First-principles data

formula	symmetry	method	theoretical band gap [eV]
Ba3Ni	Cmmm	hybrid DFT (HSE06)	0.0